Computed values

Hf2SiZn3 [Fmmm] | SCAN+rVV10 (remark: doubtful: it includes the strain energy of another functional's geometry) | formation enthalpy: -0.41 eV/atom
AlCa2CrF10 [P-1] | AM05 | computed energy band gap: 1.51 eV
C2H8N2 [P21/c], at 2 GPa | HSE06+D3 | computed minimum direct band gap: 6.042 eV
Fe4Mn [C2/m], (001) biaxial strain, ε = +2.4% | DFT (PBEsol) | electronic DOS in a window of about ±0.2 eV centered on the Fermi energy: 0.917 states/eV per atom | near-E_F spin polarization: 41.08 % | largest atomic spin magnetic moment: 2.254 μ_B | strain energy per atom: 16.45 meV per atom | average in-plane stress (tensile positive): 10.04 GPa
Mg2Ni2Si3 [C2/m] | r2SCAN meta-GGA | volume per atom: 13.9 Å3/atom
AuInO2 [P63/mmc] | optB88-vdW | formation enthalpy: -1.13 eV/atom
CaMgMo2N6 [P1], (010) biaxial strain, ε = -2% | r2SCAN meta-GGA | unit cell dimension a: 3.632 angstrom | lattice parameter b: 5.427 angstrom | unit-cell parameter c: 7.279 angstrom | ρ_calc: 4.132 g/cm³ | mean nearest-neighbor separation: 1.818 angstrom | minimum first-shell distance around Ca: 2.388 angstrom
B4Fe3Mn [Cm] | PBEsol+DMFT | largest local d moment surviving at long times in the paramagnet: 1.588 μ_B | largest instantaneous d-shell moment m_inst: 2.380 μ_B
ordered Sn0.8Ge0.2Te [I4/mmm], under uniaxial strain of +3% in the [001] direction, other dimensions fixed | MS0 | strain energy per atom: 10.76 meV per atom | uniaxial stress (tension positive): 3.439 GPa
Cd2S3Sn [P-3m1] | HSE06 hybrid DFT (remark: doubtful: it includes the strain energy of another functional's geometry) | formation enthalpy: -0.51 eV/atom
Ga3InNSb3 [P3m1] | r2SCAN meta-GGA | formation enthalpy: 0.11 eV/atom
Mg5Zr3 [I4/mmm], -1.5% biaxial strain in the (001) plane | r2SCAN meta-GGA | unit cell dimension a: 4.278 angstrom | unit-cell parameter c: 19.17 angstrom | ρ_calc: 3.741 g/cm³ | mean nearest-neighbor separation: 3.032 angstrom | minimum first-shell distance around Zr: 3.025 angstrom | maximum distance from Zr to its first-shell neighbors: 3.405 angstrom